First-principles data

With HSEsol, we obtain for Ti8Al2C3NO2 (space group Cm) a density of states within about 0.4 eV of the Fermi energy of 0.215 states/eV per atom.

With AM05, we obtain for monoclinic Sn₆Te₃Se₂ (space group No. 12) a density of states within about 0.4 eV of the Fermi energy of 0.374 states/eV per atom.

With rVV10, we obtain for rhombohedral SnGe₃Pb₅C (space group No. 160) a density of states within about 0.4 eV of the Fermi energy of 0.505 states/eV per atom.

Calculations on an Ag_Nb center in L21 AlCo₂Nb (site fraction 1/8) with DFT (r2SCAN) yield a density of states within about 0.4 eV of the Fermi energy of 0.407 states/eV per atom, a DOS spin polarization near E_F of 30.94 %, a total spin magnetic moment of the cell of 13.86 μ_B and a maximum local spin moment of 1.116 μ_B.

Calculations on tetragonal Hf₃B₂ (space group No. 127) with DFT (PBEsol) yield a density of states within about 0.4 eV of the Fermi energy of 0.799 states/eV per atom.

Calculations on a N_Cr⁰ center in tetragonal CrNbN (space group No. 129) (periodic cell with 24 atoms) with DFT (r2SCAN) yield a density of states within about 0.4 eV of the Fermi energy of 0.425 states/eV per atom.

With DFT-LDA, we obtain for trigonal NbTi₃Zr₂N₆ (space group No. 156) a density of states within about 0.4 eV of the Fermi energy of 0.400 states/eV per atom.

Calculations on orthorhombic Ni₂CaP₄ (space group No. 70) with hybrid DFT (HSE06) yield a density of states within about 0.4 eV of the Fermi energy of 0.258 states/eV per atom.